Computed values

Task: estimate the DFT (LDA) result for the cobalt tungsten molybdenum silicide CoWMo2Si8 [Immm].
Answer: density of electronic states g(E) within roughly 0.4 eV on either side of the Fermi level 0.313 states/eV per atom

Task: estimate the DFT-PBEsol result for Mg2SnSiO6 [R3].
Answer: computed largest Eg near the Fermi energy 3.652 eV and computed energy separation between the highest filled and lowest empty states 3.652 eV

Task: estimate the DFT-PBEsol result for KSbO3 [R-3].
Answer: electron band mass 0.44 m0

Q: What does Stillinger-Weber (force field) give for ZnCd3SeS3 [Pmm2]?
A: The volume per atom is 24.3 Å³/atom.

Task: estimate the PET-OMAD-S (machine-learned potential) result for the (11-20) surface of wurtzite CdTe [P63mc] (9.4 Å film).
Answer: E_surf 0.22 J/m2

Task: estimate the PBE+D3(BJ) result for a Bi-on-Sn substitution (site 1 of 2) in ordered Sn0.75Ge0.25Se2 [P-3m1] (1 in every 9 substituted).
Answer: substitutional energy 0.84 eV

Task: estimate the DFT-PBE result for an intermetallic Fe3Co2Pt(1 0 0) slab [P2/m] (slab thickness = 6.3 Å).
Answer: E_surf 1.76 J/m2

Task: estimate the DFT-PBEsol result for an Al2In3P3As2(11-20) slab [R3m] (slab thickness = 6.1 Å).
Answer: mean nearest-neighbour distance 2.445 Å, distance between the top and bottom atomic planes of the slab 4.884 Å and minimum interatomic distance 2.323 Å

Task: estimate the DFT-PBEsol result for a neutral vacant N site (next to 6 Zr) in Zr2ScCN2 [P3m1] (supercell size: 24 atoms).
Answer: avg. 1NN radial relaxation around the defect (+ outward, − inward) 0.048 Å and largest host-atom relaxation distance 0.051 Å

Q: What does DFT-PBEsol give for a B2 FeCo(1 1 0) slab (slab thickness = 9.9 Å)?
A: The E_surf is 2.66 J/m2.

Task: estimate the GLLB-SC result for scheelite-type ZrGeO4.
Answer: computed lowest direct bandgap 6.943 eV

Task: estimate the DFT-PBE result for an intermetallic RuRhAgAl(1 1 0) slab [F-43m] (slab thickness = 6.6 Å).
Answer: mean nearest-neighbour distance 2.581 Å, distance between the top and bottom atomic planes of the slab 5.129 Å and minimum interatomic distance 2.524 Å

Q: What does DFT (r2SCAN) give for an atomically thin sheet of In2Al4Te3Se3 (remark: doubtful)?
A: The ionization potential is 5.66 eV.

Q: What does r2SCAN+D3(BJ) give for an As-on-S substitution (site 2 of 4) in ZrHfS2Te2 [Pm] (12.5% As doping)?
A: The a-axis length is 6.578 Å, the cell length b is 3.766 Å, the c is 13.08 Å, the average distance from the dopant site to its 3 nearest neighbors is 2.604 Å and the relative variation of the volume per atom is -0.264 %.

Q: What does DFT-PBE give for the zirconium tantalum ruthenium oxide Zr2TaRuO8 [Imm2]?
A: The largest single-site spin moment (m_max) is 0.775 μ_B.

Q: What does hybrid DFT (HSE06) give for a neutral native C interstitial in body-centered tetragonal C (supercell size: 32 atoms)?
A: The computed energy separation between the highest filled and lowest empty states is 1.498 eV.

As measured, Pt (Fm-3m) has a mean surface energy of 2.28 J/m² (polycrystal).
Task: estimate the DFT-PBE result for a face-centered cubic Pt(1 1 1) slab (slab thickness = 20.5 Å) (remark: doubtful: it includes the strain energy of another functional's geometry).
Answer: E_surf 1.46 J/m2

Q: What does optB86b-vdW give for Y2TaNbO8 [C2]?
A: The computed E_gap is 3.66 eV.

Task: estimate the DFT-PBEsol result for an atomically thin sheet of ScSbS3.
Answer: a-axis length 3.778 Å and separation of the outermost nuclei along the surface normal 6.134 Å

Q: What does DFT-PBE give for YScInN3 [Imm2] (remark: without LO-TO splitting)?
A: The highest-frequency Γ mode without LO–TO splitting is 516 cm⁻¹.

Task: estimate the DFT-PBE result for an intermetallic NiAl2(11-20) slab [P-3m1] (slab thickness = 7.0 Å).
Answer: density of electronic states g(E) within roughly 0.2 eV on either side of the Fermi level 0.574 states/eV per atom

In experiments on undoped ZnS (6H, P63mc), the band gap is 3.84 eV.
Q: What does DFT-PBEsol give for a Cl-on-S substitution (site 2 of 3) in 6H-ZnS [P63mc] (5.56% Cl doping)?
A: The computed largest Eg near the Fermi energy is 1.801 eV and the computed energy separation between the highest filled and lowest empty states is 0.000 eV.

Q: What does DFT (r2SCAN) give for a neutral vacant O site (5-fold site) in barium cobalt oxide Ba2CoO4 [Pnma] (supercell size: 28 atoms) (remark: not the ground state)?
A: The total spin moment per cell is 18 μ_B and the largest single-site spin moment (m_max) is 2.859 μ_B.

Task: estimate the vdW-DF-cx result for an ordered PbSe0.2Te0.8(1 0 0) slab [C2/m] (slab thickness = 13.2 Å).
Answer: E_vac − E_CBM 3.85 eV